Crystal & Symmetry & System & Theory & Remark & Result \\
\hline
hexafluoroacetylacetone (enol) adsorbed on Si0.5Ge0.5(100), with OH on each dimer's Si and H on its Ge, on alternate sides of the row & - & intact molecule, surface coverage 0.82 nm^-2 & ωB97M-V//r²SCAN+rVV10 & not checked against measurements; one random arrangement of the alloy; at best metastable, as a reacted form is lower in r2SCAN+rVV10 & electronic adsorption energy ΔE_ads, exothermic negative -0.64 eV \\
non-crystalline SiO2 with 1 mol of OH per 6 mol of Si (simulation cell Si36O75H6) & - & reaction Si-OH + H2 → Si-H + H2O of one molecule with one Si-OH bond, at one 1.61 Å bond picked as typical, with the attacked Si bonded to 4 O, and the leaving O to 1 H and 1 Si at an angle of 127° to the bond, at the transition state & r²SCAN+rVV10 & the glass is a bond-switching model & imag. freq. (rest of host fixed) 1013 cm^-1; interatomic distance from the attacked Si center to the leaving-group O 1.78 angstrom; Si···H separation of the attacked centre and the guest molecule's attacking atom 1.71 angstrom; r(attacking H···transferred H) 1.19 angstrom; interatomic distance between the departing O and the migrating H 1.10 angstrom \\
cubic LaH2 & - & cell and coordinates from the r²SCAN meta-GGA & LAK + Boltzmann transport with a constant mean free path & the same calculation in r2SCAN missed its lab check & effective carrier density derived from the magnitude of the averaged Hall coefficient at 295 K 48.6 ×10²² cm⁻³; μ_H(295 K) per nm of mean free path 0.0738 cm²/Vs \\
aqueous cleavage of the Si-O bond of Si(OH)3-OCH3 (a cluster model of deposited SiO2) by water & - & 3 additional explicit water molecules, pure water, associative mechanism & ωB97M-V/C-PCM//B3LYP-D4 & this method missed its lab check & relative free energy of the product complex (PC) at 25 °C, with the sum of the isolated reactants set to zero 10.1 kJ mol⁻¹ \\
bare Ru(0001) surface & - & Si atom (bonded to O and 3 C) of intact adsorbed SiMe3(OH), adsorption density 0.99 nm⁻² & r²SCAN on r²SCAN+rVV10 geometries & the hole is probably overscreened in this small cell & net Bader charge of the core-ionized silicon atom, core-hole charge included 2.21 e; change in adsorbate Bader electron population from the ground state to the core-hole state (overestimates electron transfer) 0.36 \\
a-SiO2 (4.1 OH/nm²) & - & reaction O-[C5H13O2Si]* + Hf(OtBu)4 → O-Hf(OtBu)3* + [C5H13O2Si]OtBu (Hf(OtBu)4 = tetrakis(tert-butoxo)hafnium) at a full inhibitor layer of trimethoxy(propyl)silane (bound by Si(nPr)(OMe)3 + H* → SiC5H13O2* + CH4O; 2.8 per nm²), A = 1.45 nm², P = 10 Pa & transition-state theory on r²SCAN+rVV10 & not checked against measurements; from a constrained structure, not a true saddle; one patch of a glass that a learned potential made; the final products' energy is unknown; the slab has a lower form; with estimated vibrations & base-10 logarithm of the per-site net rate in s⁻¹ at 150 °C, assuming no competing reactions -60.6; base-10 logarithm of the per-site net rate in s⁻¹ at 250 °C, assuming no competing reactions -50.6; base-10 logarithm of the per-site net rate in s⁻¹ at 350 °C, assuming no competing reactions -43.8 \\
bare Rh(111) surface & - & Ru atom (in C8H10O2Ru; bonded to 6 C, and to Rh of the surface) of the adsorbed product of the step Ru(dmbd)(CO)3 → Ru(dmbd)(CO)2* + CO* (dmbd = 2,3-dimethylbutadiene), adsorption density 1.01 nm⁻² & r²SCAN ΔSCF on r²SCAN+rVV10 geometries & its lab check passed, but had no case like this; its calibration, in a metal, may not carry over; the product may have lower forms; less sure for a transition metal in a compound & Ru 3d5/2 core-electron binding energy (CEBE) from E_F on a scale anchored to one measured line 280.12 eV \\
gaseous [CuCl]2 & - & name: copper monochloride dimer & ωB97M-V//ωB97X-D3(BJ) & - & Cu 3d contribution to the hole orbital after ionisation without geometry relaxation 56 %; Cl 3p contribution to the hole orbital after ionisation without geometry relaxation 41 %; root-mean-square radius of the orbital emptied on vertical ionisation 1.8 angstrom \\
isolated neutral S–Xe atom pair & - & lowest electronic state found, head-on collision, vs. center-of-mass energy & scalar-relativistic MP2 & not checked against measurements & turning-point distance for a collision energy of 1 eV 2.193 angstrom; turning-point distance for a collision energy of 3 eV 1.941 angstrom; turning-point distance for a collision energy of 10 eV 1.688 angstrom; turning-point distance for a collision energy of 30 eV 1.438 angstrom; turning-point distance for a collision energy of 100 eV 1.136 angstrom; turning-point distance for a collision energy of 300 eV 0.845 angstrom \\
gaseous SiH2FBr & - & name: bromofluorosilane & binary-encounter-Bethe (BEB) theory on Hartree-Fock orbitals with an ωB97M-V threshold & not checked against measurements & rate coefficient for ionization by electron impact (Maxwell–Boltzmann distribution, k_BT_e = 2 eV) 1.4e-16 m³/s; rate coefficient for ionization by electron impact (Maxwell–Boltzmann distribution, k_BT_e = 3 eV) 1.3e-15 m³/s; rate coefficient for ionization by electron impact (Maxwell–Boltzmann distribution, k_BT_e = 5 eV) 9.7e-15 m³/s; rate coefficient for ionization by electron impact (Maxwell–Boltzmann distribution, k_BT_e = 10 eV) 5.4e-14 m³/s \\
Ge & #227 & ordered alloy with Ti substituting for 1 of 16 Ge atoms, neutral Ge15Ti supercell, space group F-43m, uniaxial tension along [111], all other stress components relaxed & DFT (r2SCAN) & - & strain perpendicular to both the pulling direction and [1-10] at 1% axial extension -0.2 %; strain perpendicular to both the pulling direction and [1-10] at 2.5% axial extension -0.5 %; strain perpendicular to both the pulling direction and [1-10] at 5% axial extension -1.0 %; strain perpendicular to both the pulling direction and [1-10] at 7.5% axial extension -1.5 %; strain perpendicular to both the pulling direction and [1-10] at 10% axial extension -1.8 %; strain perpendicular to both the pulling direction and [1-10] at 12.5% axial extension -2.2 % \\
a-HfO2 (6.7 OH/nm²) & - & dimethylbis(methylcyclopentadienyl)hafnium adsorbed, A = 1.19 nm², P = 10 Pa & transition-state theory on HSE06-D3(BJ)//r²SCAN+rVV10 & not checked against measurements; crowded by its periodic images; one patch of a glass that a learned potential made & common logarithm of the fraction of sites occupied by the intact molecule at equilibrium at 250 °C, disregarding reactions 0.0 \\